Computed values

## epsilon-TiH₂ (#139)
revPBE results
frequency of the lowest Γ-point optical mode (negative values denote imaginary frequencies): 1078 1/cm

## GaTaO₄ (#13), lattice fixed to that of InTaO₄
DFT (PBEsol) results
frequency of the lowest Γ-point optical mode (negative values denote imaginary frequencies): 27.73 1/cm
mean electronic dielectric constant ε_∞: 5.356
directionally averaged long-wavelength refractive index: 2.314

## Al₂NP (#156), biaxially strained by -2% in the (0001) plane
DFT (PBEsol) results
frequency of the lowest Γ-point optical mode (negative values denote imaginary frequencies): 142.5 1/cm

## Sn₂ScTaO₆ (#123)
MACE-MPA-0 (machine-learned potential) results
frequency of the lowest Γ-point optical mode (negative values denote imaginary frequencies): -194.9 1/cm

## HfZrO₄ (#115), +2.25% shear, axes [001] and [110]
DFT (PBEsol) results
frequency of the lowest Γ-point optical mode (negative values denote imaginary frequencies): 99.79 1/cm
mean electronic dielectric constant ε_∞: 5.360
directionally averaged long-wavelength refractive index: 2.315

## gamma-SnF₂ (#92), biaxially strained by +1% in the (001) plane
DFT (PBEsol) results
frequency of the lowest Γ-point optical mode (negative values denote imaginary frequencies): 41.94 1/cm
mean electronic dielectric constant ε_∞: 3.629
directionally averaged long-wavelength refractive index: 1.905
n_e − n_o: 0.005

## Hf₂ZrCN₂ (#107)
MACE-MPA-0 (machine-learned potential) results
frequency of the lowest Γ-point optical mode (negative values denote imaginary frequencies): 114.6 1/cm

## GaAlS₃ (#12)
SevenNet-0 (machine-learned potential) results
frequency of the lowest Γ-point optical mode (negative values denote imaginary frequencies): 32.30 1/cm

## rutile HfO2 (P42/mnm), -1.5% biaxial strain in the (001) plane
PET-OMat-S (machine-learned potential) results
frequency of the lowest Γ-point optical mode (negative values denote imaginary frequencies): 93.56 1/cm

## Ni₄HCl (#10)
PET-OMat-S (machine-learned potential) results
frequency of the lowest Γ-point optical mode (negative values denote imaginary frequencies): 52.42 1/cm

## Mg₂PdZn (#123), +0.5% [001] uniaxial strain
PET-OMat-S (machine-learned potential) results
frequency of the lowest Γ-point optical mode (negative values denote imaginary frequencies): 97.45 1/cm

## alumotantite (AlTaO₄), biaxially strained by +1.6% in the (010) plane
DFT (PBEsol) results
frequency of the lowest Γ-point optical mode (negative values denote imaginary frequencies): 78.95 1/cm

## TiTaMo₆ (#123)
EAM (force field) results
frequency of the lowest Γ-point optical mode (negative values denote imaginary frequencies): 128.8 1/cm

## In₂PSb (#156)
PBE+D3(BJ) results
frequency of the lowest Γ-point optical mode (negative values denote imaginary frequencies): 32.53 1/cm

## CdZnO₂ (#156), lattice fixed to that of MgZnO₂
r2SCAN+rVV10 results
frequency of the lowest Γ-point optical mode (negative values denote imaginary frequencies): -25.18 1/cm

## ZnSnSe2 (Pm)
DFT (PBEsol) results
frequency of the lowest Γ-point optical mode (negative values denote imaginary frequencies): 57.29 1/cm